First-principles data

surface reaction CH2NCCH(ads) + O(ads) → CHCNCH(ads) + OH(ads) on Ru(10-11) by r²SCAN+rVV10//rev-vdW-DF2 (remark: the same calculation in rev-vdW-DF2 missed its lab check) -> reaction barrier referenced to the separately adsorbed reactants 2.04 eV
bond-breaking step that turns adsorbed CH2CHCHC into adsorbed CHCHCHC plus hydrogen adatom on Al/Sc-terminated Al3Sc(111) by rev-vdW-DF2 -> breaking C-H bond distance at the TS 1.61 angstrom, ν‡ (magnitude of the imaginary frequency, fixed slab) 754 1/cm, net Bader charge on the adsorbate in the activated complex -2.90 e, change in forward activation energy on including zero-point energy -0.14 eV
gas-phase dissociative electron attachment e⁻ + PO(OMe)2 → PO(OMe) + OCH3⁻ by B2GP-PLYP-D3(BJ)//ωB97X-D3(BJ) (remark: not checked against measurements) -> thermodynamic threshold (T = 0 K) 0.37 eV
gas-phase dissociative electron attachment e⁻ + NiF(dmamp) → Ni(dmamp) + F⁻, dmamp: 1-dimethylamino-2-methyl-2-propoxo by r²SCAN-D4//ωB97X-D3(BJ) (remark: not checked against measurements) -> thermodynamic threshold (T = 0 K) 2.23 eV
gaseous AgCl(PH3) by PBE0-D3(BJ) -> permanent dipole moment 8.38 D, ε_HOMO -7.16 eV, calculated HOMO-LUMO energy gap 6.00 eV, zero point energy 73.4 kJ mol⁻¹, standard molar entropy at 298 K 317 J/(mol K), harmonic wavenumber of the most intense infrared absorption 996 1/cm
surface reaction N2H4(ads) + I(ads) → NH2NH(ads) + HI(ads) on Mo(110) by harmonic transition-state theory on rev-vdW-DF2 (remark: this method missed its lab check on barriers) -> log10 of the forward rate constant in site⁻¹ s⁻¹ at 200 °C and unit coverages -6.2, log10 of the forward rate constant in site⁻¹ s⁻¹ at 300 °C and unit coverages -2.7, log10 of the forward rate constant in site⁻¹ s⁻¹ at 400 °C and unit coverages -0.3, common logarithm of the rate constant of the back reaction in s⁻¹ per site, at 300 °C and unit coverages 6.4
an isolated pair of neutral Ga and Hg atoms, lowest electronic state found, relative to the separate atoms by scalar-relativistic MP2 (remark: not checked against measurements) -> interaction energy ΔE_int at 0.8 Å 527.1 eV, interaction energy ΔE_int at 0.9 Å 327.5 eV, interaction energy ΔE_int at 1 Å 207.7 eV, interaction energy ΔE_int at 1.1 Å 131.3 eV, interaction energy ΔE_int at 1.2 Å 83.47 eV, interaction energy ΔE_int at 1.3 Å 53.31 eV
surface reaction CHCHCHCHCHCHCHCH(ads) + O(ads) → CHCHCHCHCHCHCCH(ads) + OH(ads) on Cu(111) by r²SCAN+rVV10//rev-vdW-DF2 (remark: the same calculation in rev-vdW-DF2 missed its lab check) -> reaction barrier referenced to the separately adsorbed reactants 1.33 eV
amorphous In-Zn mixed oxide with a molar In-to-Zn ratio of 2:1, In atom (bonded to 6 O at 2.12 to 2.41 Å), pristine, quenched model 1 by r²SCAN with semicore states (remark: such values missed their lab check, which had only other elements; a learned potential made the glass) -> C_Q(¹¹⁵In) -208 MHz
beta-Si3N4 (P63/m), Au migration by the interstitial mechanism, path: the lowest for long-range travel along one line, charge +1 by PBEsol (remark: not checked against measurements) -> lowest principal value of the elastic dipole difference, saddle point minus orientation-averaged ground state (positive = expansive) -1.0 eV, middle principal value of the elastic dipole difference between the transition state and the orientational average of the ground state, positive for expansion 0.6 eV, largest principal value of the saddle-point elastic dipole tensor relative to the orientationally averaged ground-state dipole tensor (positive for lattice expansion) 0.6 eV
the aqueous cleavage of the Si-N bond of Si(OH)3-N(SiH3)2 (a cluster model of silicon nitride) by HO2⁻ (keeping its O-O bond), 3 further explicit waters, etchant at 1 mol/L, associative path by LC-ωPBE-D3(BJ)/SMD//B3LYP-D4 (remark: this method missed its lab check; in ωB97M-V/SMD it lies below a neighboring minimum, so is no barrier from that side) -> G(TS2) − G(separated reactants) for H transfer at 25 °C 47.6 kJ mol⁻¹, relative Gibbs energy of TS3 (Si-N scission, 25 °C, separated reactants = 0) 55.5 kJ mol⁻¹
reaction Ru(Me-amd)2(CO)2(g) + SiH4(g) → RuSi(s) + 2 CH3NCCH2(g) + 2 HCN(g) + 2 CO(g) + 5 H2(g), Me-amd: N,N'-dimethylacetamidinate by ωB97M(2) with measured sublimation enthalpies and rev-vdW-DF2's formation energy of the solid (remark: the same calculation in ωB97M-V missed its lab check) -> reaction enthalpy at 298 K 6.15 eV